DFT results

We ran DFT (PBEsol) on CrRuFe2 [#123] (+0.8% uniaxial strain parallel to [110]) (remark: doubtful) and found that its density of electronic states g(E) within roughly 0.2 eV on either side of the Fermi level is 1.149 states/eV per atom, its average v_F is 3.403 10⁵ m/s, its spin polarization around the Fermi energy is -32.03 %, its highest spin moment of any atom is 1.314 Bohr magnetons, its E(ε) − E(0) is 0.854 meV atom⁻¹ and its σ (uniaxial, tension positive) is 3.121 GPa.